Computed values

Crystal, Symmetry, Case, Functional, Remark, Result
GaCuHf4, "P4/mcc, no. 124", "neutral Cu vacancy (V_{Cu}), 24-atom host supercell", DFT-PBEsol, -, density of states within about 0.4 eV of the Fermi level 1.049 states/eV per atom
MoPd9Ag2, P4/mmm, -, r²SCAN+rVV10, -, density of states within about 0.4 eV of the Fermi level 0.907 states/eV per atom
Ir2Ca3Si4, "C2/m, no. 12", "substitutional Sr impurity at the Ca site (Sr_{Ca}) (8-fold site), on 1 of 9 sublattice sites", DFT-PBEsol, -, density of states within about 0.4 eV of the Fermi level 0.418 states/eV per atom
Pd2Pt2La3Ge4, "Immm, no. 71", "neutral Pt-on-Ge antisite (Pt_{Ge}) (3-fold site), 33-atom host supercell", rev-vdW-DF2, -, density of states within about 0.4 eV of the Fermi level 0.653 states/eV per atom
MgAg2Sn, P4/mmm, "Pb substituting for Sn, 1 in 8", rVV10, -, density of states within about 0.4 eV of the Fermi level 0.308 states/eV per atom
Ti2CaO4, "Cmcm, no. 63", "substitutional Na impurity at the Ti site (Na_{Ti}), 25% Na doping", DFT-PBEsol, -, density of states within about 0.4 eV of the Fermi level 0.081 states/eV per atom
BiY6Mg5, "Immm, no. 71", -, DFT-PBEsol, -, density of states within about 0.4 eV of the Fermi level 0.839 states/eV per atom
PtNi2, C2/m, "Pd substituting for Ni (next to 8 Ni and 4 Pt), 1 in 24", DFT-HSE06, -, density of states within about 0.4 eV of the Fermi level 0.355 states/eV per atom; spin polarisation near the Fermi level -39.52 %; net spin moment of the cell 27.86 μB; largest spin moment on one atom 1.249 μB
VRu2Si, P4/mmm, "Cr substituting for V, 1 in 8", r²SCAN+rVV10, doubtful, density of states within about 0.4 eV of the Fermi level 0.601 states/eV per atom; net spin moment of the cell 8.262 μB
WS2O, P4/mmm, -, DFT-r2SCAN, -, density of states within about 0.4 eV of the Fermi level 0.284 states/eV per atom; shear modulus (Hill average) 67.10 GPa; Young's modulus (Hill average) 173.3 GPa; Poisson's ratio (Hill average) 0.291; longitudinal speed of sound in a polycrystal 6.576 km/s; transverse speed of sound in a polycrystal 3.569 km/s
AlNb4C3 MAX phase, -, "substitutional Fe impurity at the Al site (Fe_{Al}), 16.7% Fe doping", DFT-PBEsol, -, density of states within about 0.4 eV of the Fermi level 0.304 states/eV per atom; spin polarisation near the Fermi level -17.49 %; net spin moment of the cell 3.072 μB; largest spin moment on one atom 2.870 μB
Ca3Pd9B2Sn, "P-3m1, no. 164", "substitutional Zr impurity at the Ca site (Zr_{Ca}) (12-fold site), on 1 of 6 sublattice sites", DFT-r2SCAN, -, density of states within about 0.4 eV of the Fermi level 0.331 states/eV per atom